First-principles data

Within r²SCAN-D4//ωB97X-D3(BJ), the vapor-phase conversion of Pt(CH3)2(CO)2 into PtH(CH3)3(CO)2 via CH4 oxidative addition (remark: the same calculation in ωB97M-V missed its lab check on transition metals' reaction enthalpies; the path may end in a higher isomer of the product) is found to have a reaction enthalpy at 298 K of 134.2 kJ/mol.
the gas-phase protolysis PtH(MeCp)(CH3)2 + H2 → PtH2(MeCp)(CH3) + CH4 was studied in PBE0-D3(BJ)//ωB97X-D3(BJ) (remark: the same calculation in ωB97M-V missed its lab check on transition metals' reaction enthalpies), where its reaction enthalpy at 298 K equals -79.8 kJ/mol.
Within CCSD(T)//ωB97X-D3(BJ), the exchange reaction VCl4(g) + BH3(g) → VHCl3(g) + BH2Cl(g) (remark: not checked against measurements) is found to have a reaction enthalpy at 298 K of 33.8 kJ/mol.
the protonolysis reaction TaI5(g) + HBr(g) → TaBrI4(g) + HI(g) was studied in ωB97M-V//ωB97X-D3(BJ) (remark: this method missed its lab check on transition metals' reaction enthalpies), where its reaction enthalpy at 298 K equals -16.6 kJ/mol, its Gibbs energy of reaction at 100 °C and 1 bar equals -19.6 kJ/mol, its Gibbs energy of reaction at 200 °C and 1 bar equals -20.5 kJ/mol, its Gibbs energy of reaction at 300 °C and 1 bar equals -21.5 kJ/mol and its Gibbs energy of reaction at 400 °C and 1 bar equals -22.5 kJ/mol.
the gas-phase protolysis SiH3N(CH3)2 + HN(CH3)2 → SiH2(N(CH3)2)2 + H2 was studied in ωB97M-V//ωB97X-D3(BJ), where its reaction enthalpy at 298 K equals -61.2 kJ/mol, its Gibbs energy of reaction at 100 °C and 1 bar equals -40.3 kJ/mol, its Gibbs energy of reaction at 200 °C and 1 bar equals -34.4 kJ/mol, its Gibbs energy of reaction at 300 °C and 1 bar equals -28.7 kJ/mol and its Gibbs energy of reaction at 400 °C and 1 bar equals -23.2 kJ/mol.
Within PW6B95-D3(BJ)//ωB97X-D3(BJ), the exchange reaction SiBr3CH3(g) + Al(CH3)3(g) → SiBr2(CH3)2(g) + Al(CH3)2Br(g) (remark: not checked against measurements) is found to have a reaction enthalpy at 298 K of -94.6 kJ/mol.
Within PBE0-D3(BJ)//ωB97X-D3(BJ), the gas-phase ligand exchange RuF5 + BCl3 → RuClF4 + BCl2F (remark: not checked against measurements) is found to have a reaction enthalpy at 298 K of -121.4 kJ/mol.
the gas-phase ligand exchange Ni(tmeda)Cl2 + SiH2I2 → Ni(tmeda)ClI + SiH2ClI (tmeda: tetramethylethylenediamine) was studied in PBE0-D3(BJ)//ωB97X-D3(BJ) (remark: not checked against measurements), where its reaction enthalpy at 298 K equals -28.8 kJ/mol.
Within PW6B95-D3(BJ)//ωB97X-D3(BJ), the gas-phase reaction Mo(CO)5 + Si(OH)(CH3)(OSiH3)2 → MoH(OSi(CH3)(OSiH3)2)(CO)5 (second reactant: a molecular model of a silanol beside a methyl; surface modeled: a low-k organosilicate) (remark: not checked against measurements; the path may end in a higher isomer of the product) is found to have a reaction enthalpy at 298 K of -11.6 kJ/mol.
the gas-phase silylation Pt(CH3)3Cp + SiH4 → Pt(SiH3)(CH3)2Cp + CH4 was studied in PBE0-D3(BJ)//ωB97X-D3(BJ) (remark: not checked against measurements), where its reaction enthalpy at 298 K equals -127.5 kJ/mol.
the gas-phase protolysis Ti(N(CH3)2)2Cl2 + HI → Ti(N(CH3)2)2ClI + HCl was studied in PBE0-D3(BJ)//ωB97X-D3(BJ) (remark: the same calculation in ωB97M-V missed its lab check on transition metals' reaction enthalpies), where its reaction enthalpy at 298 K equals 4.6 kJ/mol.
the ligand-exchange channel leading from Si(CH3)3(N(CH3)2) + GeH4 to SiH(CH3)2(N(CH3)2) + GeH3CH3 in the gas phase was studied in r²SCAN-D4//ωB97X-D3(BJ) (remark: not checked against measurements), where its reaction enthalpy at 298 K equals 21.0 kJ/mol.
Within r²SCAN-D4//ωB97X-D3(BJ), the reaction Al(CH3)2Cl(g) + Si2Cl6(g) → Al(SiCl3)(CH3)Cl(g) + SiCl3CH3(g) (remark: not checked against measurements) is found to have a reaction enthalpy at 298 K of -20.9 kJ/mol.
the protonolysis reaction WOCl3F(g) + HCl(g) → WOCl4(g) + HF(g) was studied in CCSD(T)//ωB97X-D3(BJ) (remark: the same calculation in ωB97M-V missed its lab check on transition metals' reaction enthalpies), where its reaction enthalpy at 298 K equals 17.7 kJ/mol.
Within r²SCAN-D4//ωB97X-D3(BJ), the exchange reaction ScBr3(g) + GeH4(g) → ScHBr2(g) + GeH3Br(g) (remark: not checked against measurements) is found to have a reaction enthalpy at 298 K of 157.5 kJ/mol.
Within PW6B95-D3(BJ)//ωB97X-D3(BJ), the gas-phase ligand exchange TiBr4 + GeH4 → TiHBr3 + GeH3Br (remark: not checked against measurements) is found to have a reaction enthalpy at 298 K of 103.6 kJ/mol.
Within PW6B95-D3(BJ)//ωB97X-D3(BJ), the protonolysis reaction ScBrF2(g) + HF(g) → ScF3(g) + HBr(g) (remark: the same calculation in ωB97M-V missed its lab check on transition metals' reaction enthalpies) is found to have a reaction enthalpy at 298 K of -13.6 kJ/mol.
Within CCSD(T)//ωB97X-D3(BJ), the gas-phase ligand exchange RuOF4 + Al(C2H5)3 → RuO(C2H5)F3 + Al(C2H5)2F (remark: not checked against measurements) is found to have a reaction enthalpy at 298 K of -283.9 kJ/mol.
the gas-phase protolysis Ga(C2H5)2I + HI → Ga(C2H5)I2 + C2H6 was studied in CCSD(T)//ωB97X-D3(BJ), where its reaction enthalpy at 298 K equals -138.2 kJ/mol.
the gas-phase protonolysis SiCl2(CH3)(N(CH3)2) + HCl → SiCl3N(CH3)2 + CH4 was studied in CCSD(T)//ωB97X-D3(BJ), where its reaction enthalpy at 298 K equals -81.1 kJ/mol.
Within ωB97M-V//ωB97X-D3(BJ), the gas-phase protolysis TiCpCl3 + HI → TiCpCl2I + HCl (remark: this method missed its lab check on transition metals' reaction enthalpies) is found to have a reaction enthalpy at 298 K of 10.0 kJ/mol, a Gibbs energy of reaction at 100 °C and 1 bar of 12.6 kJ/mol, a Gibbs energy of reaction at 200 °C and 1 bar of 13.6 kJ/mol, a Gibbs energy of reaction at 300 °C and 1 bar of 14.6 kJ/mol and a Gibbs energy of reaction at 400 °C and 1 bar of 15.6 kJ/mol.
Within r²SCAN-D4//ωB97X-D3(BJ), the gas-phase protolysis RhCl(PF3)2 + H2O2 → Rh(OOH)(PF3)2 + HCl (remark: the same calculation in ωB97M-V missed its lab check on transition metals' reaction enthalpies) is found to have a reaction enthalpy at 298 K of 9.3 kJ/mol.
the vapor-phase conversion of Pt(CH2CHCH2)2 into PtH(CH2CHCH2)2(CH3O) via CH3OH oxidative addition was studied in PBE0-D3(BJ)//ωB97X-D3(BJ) (remark: the same calculation in ωB97M-V missed its lab check on transition metals' reaction enthalpies; a species has a lower, rearranged form), where its reaction enthalpy at 298 K equals 114.3 kJ/mol.
the protonolysis reaction MoOCl4(g) + CH3CH2OH(g) → MoO(CH3CH2O)Cl3(g) + HCl(g) was studied in PBE0-D3(BJ)//ωB97X-D3(BJ) (remark: the same calculation in ωB97M-V missed its lab check on transition metals' reaction enthalpies), where its reaction enthalpy at 298 K equals -35.9 kJ/mol.
the exchange reaction MoH3Cl2(g) + SiH4(g) → MoH4Cl(g) + SiH3Cl(g) was studied in CCSD(T)//ωB97X-D3(BJ) (remark: not checked against measurements), where its reaction enthalpy at 298 K equals 73.1 kJ/mol.
the gas-phase oxygen atom transfer reaction Ru(CO)3 + N2O → RuO(CO)3 + N2 was studied in PBE0-D3(BJ)//ωB97X-D3(BJ) (remark: the same calculation in ωB97M-V missed its lab check on transition metals' reaction enthalpies), where its reaction enthalpy at 298 K equals -224.4 kJ/mol.
Within CCSD(T)//ωB97X-D3(BJ), the gas-phase protolysis TaBr3F2 + HF → TaBr2F3 + HBr (remark: the same calculation in ωB97M-V missed its lab check on transition metals' reaction enthalpies) is found to have a reaction enthalpy at 298 K of -26.1 kJ/mol.
Within PBE0-D3(BJ)//ωB97X-D3(BJ), the vapor-phase protolysis SnCl2 + (CH3)3CNH2 -> Sn((CH3)3CNH)Cl + HCl is found to have a reaction enthalpy at 298 K of 74.2 kJ/mol.
the gas-phase protolysis MoH2(EtCp)2 + CH3OH → MoH(CH3O)(EtCp)2 + H2 was studied in PW6B95-D3(BJ)//ωB97X-D3(BJ) (remark: the same calculation in ωB97M-V missed its lab check on transition metals' reaction enthalpies), where its reaction enthalpy at 298 K equals 2.4 kJ/mol.
the protonolysis reaction WO2(OH)Cl(g) + H2O(g) → WO2(OH)2(g) + HCl(g) was studied in r²SCAN-D4//ωB97X-D3(BJ) (remark: the same calculation in ωB97M-V missed its lab check on transition metals' reaction enthalpies), where its reaction enthalpy at 298 K equals 18.2 kJ/mol.
the gas-phase oxidative addition Pt(acac)2 + CH3CH2I → Pt(C2H5)(acac)2I (acac: acetylacetonate) was studied in PBE0-D3(BJ)//ωB97X-D3(BJ) (remark: the same calculation in ωB97M-V missed its lab check on transition metals' reaction enthalpies), where its reaction enthalpy at 298 K equals -35.6 kJ/mol.
Within PBE0-D3(BJ)//ωB97X-D3(BJ), the gas-phase insertion Ru(CH3)Cp(CO)2 + SiF2 → Ru(SiF2CH3)Cp(CO)2 (remark: the same calculation in ωB97M-V missed its lab check on transition metals' reaction enthalpies) is found to have a reaction enthalpy at 298 K of -306.5 kJ/mol.